gaseous Ti(NMe2)3(O2CH)⁺, doublet, cation of: tris(dimethylamido)(formato)titanium
functional: ωB97X-D3(BJ)
Hirshfeld charge on Ti: 0.54 e
lowest charge on any dimethylamino ligand from Hirshfeld population analysis: 0.11 e
highest net Hirshfeld charge of any dimethylamide ligand: 0.36 e
q_Hirshfeld(O₂CH): -0.12 e
Ti Hirshfeld spin population: -0.06
lowest integrated Hirshfeld spin density on a dimethylamido (NMe2) ligand: 0.01

gaseous Ti(OtBu)4⁻, doublet, anion of: tetrakis(tert-butoxo)titanium
functional: ωB97X-D3(BJ)
Hirshfeld charge on Ti: 0.46 e
Hirshfeld charge on each tert-butoxo ligand: -0.36 e
Ti Hirshfeld spin population: 0.87
Hirshfeld spin population on each tert-butoxo ligand: 0.03